Simulation summary

| compound | symmetry | case | method | remark | result |
|---|---|---|---|---|---|
| Ta2Mo9 | C2/m | strained +0.75% in shear between [001] and [010] | DFT (PBEsol) | - | density of states within about 0.4 eV of the Fermi level 0.524 states/eV per atom; energy relative to the unstrained cell 0.302 meV/atom; shear stress 0.801 GPa |
| HfPd9Ga2 | P4/mmm | - | BEEF-vdW | - | density of states within about 0.4 eV of the Fermi level 0.639 states/eV per atom |
| TaTi4S6Se4 | P3m1 | same cell size and shape as TaSn4S6Se4 | BEEF-vdW | - | density of states within about 0.4 eV of the Fermi level 0.589 states/eV per atom |
| Ti10Mn8FeCo | I4/mmm | - | DFT (PBEsol) | doubtful | density of states within about 0.4 eV of the Fermi level 1.063 states/eV per atom |
| Ni6Cu5Al | Immm | - | r2SCAN meta-GGA | - | density of states within about 0.4 eV of the Fermi level 1.006 states/eV per atom |
| Mn3Co2IrSi6 | C2/m | - | r2SCAN meta-GGA | - | density of states within about 0.4 eV of the Fermi level 0.293 states/eV per atom; shear modulus (Hill average) 102.0 GPa; Young's modulus (Hill average) 270.0 GPa; Poisson's ratio (Hill average) 0.324; longitudinal speed of sound in a polycrystal 6.918 km/s; transverse speed of sound in a polycrystal 3.531 km/s |
| Cd3Dy | I4/mmm | +1.2% uniaxial strain parallel to [110] | DFT (PBEsol) | - | density of states within about 0.4 eV of the Fermi level 1.404 states/eV per atom; energy relative to the unstrained cell -16.30 meV/atom; uniaxial stress, positive in tension 0.227 GPa |
| CuPTe3 | P42/mnm | - | WC | - | density of states within about 0.4 eV of the Fermi level 0.501 states/eV per atom |